DFT results

Ca2Cu4GaSi3 (space group P-4m2)
functional: r2SCAN+SOC
DOS near E_F (about ±0.4 eV): 0.380 states/eV per atom

Ga₃GdPd₂ (space group P6/mmm)
functional: GGA-PBEsol
ΔE_f: -0.78 eV atom⁻¹

CoSSe (space group P3m1), 2D form, 3-layer
functional: LDA (VWN)
DOS near E_F (about ±0.2 eV): 0.687 states/eV per atom

CMo₂NTa₂ (space group P3̄m1)
functional: GGA-PBEsol
remark: without LO-TO splitting
top zone-centre optical mode: 686 cm⁻¹

NaO₆RuSr₃ (space group R3̄c), Fe_Ru center, substituted fraction x = 1/4
functional: GGA-PBEsol
remark: not the ground state
net spin magnetic moment per cell: 12 μB
maximum local spin moment: 2.307 μB

Au₄Mg₃Y₂(101̄0) (space group P3̄m1), 16.4 Å thin film
functional: MS0
remark: doubtful: the cells may differ in a second way, such as a distortion that only some of them made, so their differences needn't come from the stated change
vacuum work function: 3.45 eV

wurtzite MgTe, P_Mg center, substituted fraction x = 1/24
functional: r2SCAN+D3(BJ)
remark: doubtful: it includes the strain energy of another functional's geometry
substitution energy: 4.39 eV

Ga₂Pd₉Ta (space group P4/mmm), Hg_Ga center, substituted fraction x = 1/8
functional: GGA-PBEsol
DOS near E_F (about ±0.4 eV): 0.528 states/eV per atom

TiPtGa (space group P63/mmc)
functional: r2SCAN-L
DOS near E_F (about ±0.4 eV): 0.670 states/eV per atom

Ag₉Cu₆Pd (space group C2/m), dopants on mutually distant sites
functional: r2SCAN meta-GGA
energy of the pair relative to the two isolated defects: -0.005 eV

TaMoCN (space group P3m1), neutral N interstitial, 32-atom cell, from the pure elements
functional: MS2
remark: doubtful: it includes the strain energy of another functional's geometry
ΔE_f: 3.83 eV

Ca₂Ge₄Ir₃Ni (space group C222), Sn_Ge center (site 1 of 3), substituted fraction x = 1/12
functional: r2SCAN meta-GGA
DOS near E_F (about ±0.4 eV): 0.531 states/eV per atom

Cr₄Ru (space group I4/m)
functional: r2SCAN meta-GGA
volume per atom: 11.8 Å³/atom

Mg6Ir (space group Cmcm), In substituting for Mg (next to 1 Ir and 8 Mg), 1 in 36
functional: SG4
DOS near E_F (about ±0.4 eV): 0.448 states/eV per atom

Mg2ScZn (space group F-43m), neutral Sc-on-Mg antisite (next to 4 Mg and 4 Zn), 32-atom cell
functional: mTASK
DOS near E_F (about ±0.4 eV): 0.391 states/eV per atom

MgY2SiO6 (space group R-3), neutral Mg vacancy, 40-atom cell
functional: r2SCAN meta-GGA
net spin magnetic moment per cell: 2 μB
maximum local spin moment: 0.217 μB

GeRuSm (space group P4/nmm)
functional: GGA-PBEsol
magnetic moment per atom: 2.00 μB/atom

Sr3Pt4Zn4 (space group I-43m), Ba substituting for Sr, 16.7% Ba
functional: r2SCAN meta-GGA
DOS near E_F (about ±0.4 eV): 0.346 states/eV per atom

BS₉Zn₈ (space group Cm), intermediate pair
functional: r2SCAN meta-GGA
computed max. energy gap near E_F: 2.708 eV
computed energy gap between occupied and unoccupied states: 0.000 eV

O₄PdPtRb₂(010) (space group Amm2), 12.1 Å thin film
functional: HSE06 hybrid DFT
DOS near E_F (about ±0.2 eV): 0.499 states/eV per atom

FeNaP (space group P4/nmm)
functional: r2SCAN meta-GGA
ΔE_f: -0.39 eV atom⁻¹

ordered ZrS₁.₅Se₀.₅ (space group Pmn2₁), 2D form, 1 monolayer
functional: r2SCAN meta-GGA
remark: doubtful: it includes the strain energy of another functional's geometry
ΔE_f: -1.74 eV atom⁻¹

rhombohedral BiFeO₃, Li_Bi center, substituted fraction x = 1/8
functional: r2SCAN meta-GGA
substitution energy: 0.26 eV

Nb₃Te₄ (space group P6₃/m)
functional: HSE06 hybrid DFT
DOS near E_F (about ±0.4 eV): 0.291 states/eV per atom

AuSbSn₄(001) (space group C2/c), 11.8 Å thin film
functional: r2SCAN meta-GGA
vacuum work function: 4.22 eV

ordered Cd₀.₅Zn₀.₅S₀.₁₂₅Se₀.₈₇₅ (space group Pm), Hg_Cd center (site 4 of 4), substituted fraction x = 1/8
functional: r2SCAN meta-GGA
substitution energy: 1.05 eV

Sr5Ag2Zn (space group Fmmm)
functional: r2SCAN meta-GGA
unit-cell parameter a: 12.01 angstrom
lattice constant b: 12.03 angstrom
c-axis length: 15.94 angstrom

RbTlAu2I4 (space group I222), (001) surface, 4.3 Å film
functional: optB88-vdW
computed electronic band gap: 3.51 eV

L12 Ir₃Nb, Cu_Nb center, substituted fraction x = 1/8
functional: r2SCAN meta-GGA
unit-cell parameter a: 3.888 angstrom
mean distance between the dopant and its 12 nearest neighbours: 2.745 angstrom
relative change in mean atomic volume: -0.840 %

ordered Sn₀.₅Ge₀.₅Se₀.₆₂₅Te₀.₃₇₅ (space group Pm), 2D form, 2-layer
functional: MS1
remark: doubtful
electron affinity: 3.77 eV

Te₈TiVZr₂ (space group C2/m)
functional: HSE06+D3(BJ)
computed electronic band gap: 0.00 eV

ZrTi2NiSi4 (space group Pm), W substituting for Zr, 1 in 4
functional: r2SCAN meta-GGA
remark: doubtful: the average over energy may be far from the value at the Fermi level itself, and can even change the other way
DOS near E_F (about ±0.4 eV): 0.510 states/eV per atom